First-principles data

gaseous NiF(dmap)⁺, doublet, cation of: (1-dimethylamino-2-propoxo)fluoronickel
functional: PBE0-D3(BJ)//ωB97X-D3(BJ)
electronic energy of the quartet relative to the doublet: 0.48 eV

gaseous IrOI⁻, doublet, anion of: iodooxoiridium
functional: B2GP-PLYP-D3(BJ)//ωB97X-D3(BJ)
remark: a ground state's spin is unsure; spin-contaminated
electronic energy of the quartet relative to the doublet: 0.06 eV

gaseous Mo(NH2)4⁻, doublet, anion of: tetraamidomolybdenum
functional: PBE0-D3(BJ)//ωB97X-D3(BJ)
remark: a ground state's spin is unsure
electronic energy of the quartet relative to the doublet: 0.01 eV

gaseous Mo(NtBu)(NMe2)2⁻, doublet, anion of: (tert-butylimido)bis(dimethylamido)molybdenum
functional: ωB97M-V//ωB97X-D3(BJ)
electronic energy of the quartet relative to the doublet: 0.35 eV

gaseous Co(allyl)⁺, doublet, cation of: (allyl)cobalt
functional: r2SCAN-D4//ωB97X-D3(BJ)
electronic energy of the quartet relative to the doublet: 0.39 eV

gaseous RuBr4⁺, doublet, cation of: ruthenium tetrabromide
functional: ωB97M-V//ωB97X-D3(BJ)
electronic energy of the quartet relative to the doublet: 0.33 eV

gaseous Ta(OEt)2, name: diethoxotantalum
functional: r2SCAN-D4//ωB97X-D3(BJ)
remark: a ground state's spin is unsure
electronic energy of the quartet relative to the doublet: 0.06 eV

gaseous IrF2Cl⁻, doublet, anion of: chlorodifluoroiridium
functional: PBE0-D3(BJ)//ωB97X-D3(BJ)
remark: a ground state's spin is unsure
electronic energy of the quartet relative to the doublet: 0.00 eV

gaseous ZrCl(NMe2)⁻, doublet, anion of: chloro(dimethylamido)zirconium
functional: r2SCAN-D4//ωB97X-D3(BJ)
electronic energy of the quartet relative to the doublet: 0.16 eV

gaseous RuO2Cl2⁻, doublet, anion of: dichlorodioxoruthenium
functional: r2SCAN-D4//ωB97X-D3(BJ)
electronic energy of the quartet relative to the doublet: 0.15 eV

gaseous NiCl(NH2)⁺, doublet, cation of: amidochloronickel
functional: ωB97M-V//ωB97X-D3(BJ)
remark: a ground state's spin is unsure; spin-contaminated
electronic energy of the quartet relative to the doublet: 0.02 eV

gaseous RhCl2(OH)⁻, doublet, anion of: dichloro(hydroxo)rhodium
functional: PBE0-D3(BJ)//ωB97X-D3(BJ)
electronic energy of the quartet relative to the doublet: 0.32 eV

gaseous RuCpMe⁻, doublet, anion of: (cyclopentadienyl)(methyl)ruthenium
functional: r2SCAN-D4//ωB97X-D3(BJ)
remark: a ground state's spin is unsure
electronic energy of the quartet relative to the doublet: 0.11 eV

gaseous TaCl2(OH)⁻, doublet, anion of: dichloro(hydroxo)tantalum
functional: r2SCAN-D4//ωB97X-D3(BJ)
electronic energy of the quartet relative to the doublet: 0.13 eV

gaseous RuOF2⁻, doublet, anion of: difluorooxoruthenium
functional: B2GP-PLYP-D3(BJ)//ωB97X-D3(BJ)
remark: spin-contaminated
electronic energy of the quartet relative to the doublet: 0.16 eV

gaseous OsS2⁻, doublet, anion of: osmium disulfide
functional: ωB97M-V//ωB97X-D3(BJ)
electronic energy of the quartet relative to the doublet: 0.35 eV

gaseous W(NtBu)2⁻, doublet, anion of: bis(tert-butylimido)tungsten
functional: B2GP-PLYP-D3(BJ)//ωB97X-D3(BJ)
electronic energy of the quartet relative to the doublet: 0.36 eV

gaseous Pt(OH)2⁺, doublet, cation of: dihydroxoplatinum
functional: B2GP-PLYP-D3(BJ)//ωB97X-D3(BJ)
remark: a ground state's spin is unsure
electronic energy of the quartet relative to the doublet: 0.28 eV

gaseous Ru(OMe)3, name: trimethoxoruthenium
functional: B2GP-PLYP-D3(BJ)//ωB97X-D3(BJ)
electronic energy of the quartet relative to the doublet: 0.48 eV

gaseous Ti(NEt2)2⁻, doublet, anion of: bis(diethylamido)titanium
functional: ωB97M-V//ωB97X-D3(BJ)
electronic energy of the quartet relative to the doublet: 0.28 eV

gaseous IrOBr⁻, doublet, anion of: bromooxoiridium
functional: PBE0-D3(BJ)//ωB97X-D3(BJ)
remark: a ground state's spin is unsure
electronic energy of the quartet relative to the doublet: 0.05 eV

gaseous Ta(NEt2)2, name: bis(diethylamido)tantalum
functional: ωB97M-V//ωB97X-D3(BJ)
electronic energy of the quartet relative to the doublet: 0.34 eV

gaseous RuF2Cl2⁺, doublet, cation of: dichlorodifluororuthenium
functional: B2GP-PLYP-D3(BJ)//ωB97X-D3(BJ)
electronic energy of the quartet relative to the doublet: 0.20 eV

gaseous RuH2(CO)⁺, doublet, rearranged, cation of: carbonyldihydridoruthenium
functional: PBE0-D3(BJ)//ωB97X-D3(BJ)
remark: a ground state's spin is unsure
electronic energy of the quartet relative to the doublet: 0.04 eV

gaseous Zr(NEt2)2⁻, doublet, anion of: bis(diethylamido)zirconium
functional: r2SCAN-D4//ωB97X-D3(BJ)
electronic energy of the quartet relative to the doublet: 0.19 eV

gaseous TaCl2(NH2)⁻, doublet, anion of: amidodichlorotantalum
functional: PBE0-D3(BJ)//ωB97X-D3(BJ)
remark: a ground state's spin is unsure
electronic energy of the quartet relative to the doublet: -0.06 eV

gaseous Mo(C2H4)(CO)3⁺, doublet, cation of: tricarbonyl(ethylene)molybdenum
functional: PBE0-D3(BJ)//ωB97X-D3(BJ)
electronic energy of the quartet relative to the doublet: 0.33 eV

gaseous TaEtCl2⁻, doublet, anion of: dichloro(ethyl)tantalum
functional: ωB97M-V//ωB97X-D3(BJ)
remark: a ground state's spin is unsure
electronic energy of the quartet relative to the doublet: 0.08 eV

gaseous Rh(CO)(NO)⁺, doublet, cation of: carbonyl(nitrosyl)rhodium
functional: r2SCAN-D4//ωB97X-D3(BJ)
electronic energy of the quartet relative to the doublet: 1.14 eV

gaseous OsOF2⁻, doublet, anion of: difluorooxoosmium
functional: r2SCAN-D4//ωB97X-D3(BJ)
electronic energy of the quartet relative to the doublet: 0.27 eV

gaseous MoCpCl(CO)⁺, doublet, cation of: carbonylchloro(cyclopentadienyl)molybdenum
functional: r2SCAN-D4//ωB97X-D3(BJ)
remark: a ground state's spin is unsure
electronic energy of the quartet relative to the doublet: 0.27 eV

gaseous IrF2(NH2)⁺, doublet, cation of: amidodifluoroiridium
functional: PBE0-D3(BJ)//ωB97X-D3(BJ)
electronic energy of the quartet relative to the doublet: 0.57 eV